1. NiAlGe (F-43m), (110) surface, 9.9 Å film: SG4 (remark: doubtful: it includes the strain energy of another functional's geometry) surface energy 1.60 J/m²